Simulation summary

MoF adsorbed on the Mo(110) surface was studied in rev-vdW-DF2, where its shortest adsorbate-surface Mo-Mo bond length equals 2.46 angstrom and its adsorbate Mo–F bond length equals 1.89 angstrom. Within rev-vdW-DF2, Mo/N-terminated β-Mo2N(001) with adsorbed MoO(HCl)N (remark: some starts fell apart, so it may be short-lived) is found to have a shortest adsorbate-surface Mo-Mo bond length of 2.56 angstrom, a d_min(N–Mo), adsorbate N to surface Mo of 2.10 angstrom, a d_min(O–Mo), adsorbate O to surface Mo of 2.03 angstrom, an adsorbate Mo–Cl bond length of 2.49 angstrom, an adsorbate Cl–H bond length of 1.34 angstrom and an adsorbate Mo–N bond length of 1.81 angstrom.